LDA predicts that ordered Na$_{0.75}$Li$_{0.25}$Cl$_{0.75}$Br$_{0.25}$ (space group No. 123) (remark: doubtful: it includes the strain energy of another functional's geometry) has an enthalpy of formation of -1.90 eV atom⁻¹.